DFT results

nitrided SiO2 on 4H-SiC(11-20), Si atom (bonded to 1 H at 1.49 Å and 4 O at 1.67 to 1.75 Å; bonded to the added H; 3.5 Å into the amorphous SiO2 from the interface) at interstitial H (charge -1; 3.5 Å into the amorphous SiO2 from the interface) in a stack by HSE06 (remark: one small model of the interface) -> ground-state IAO charge of Si 1.53 e
layer of SiO₂ on top of Si₃N₄, Si atom (bonded to 2 O at 1.62 to 1.63 Å, 1 N at 1.73 Å and 1 Si at 2.38 Å; 1.4 Å from the defect's centre; 0.5 Å into the amorphous SiO2 from the interface) at an O vacancy (charge 0; 0.4 Å into the amorphous SiO2 from the interface) in a stack by HSE06 (remark: one small model of the interface) -> ground-state IAO charge of Si 1.23 e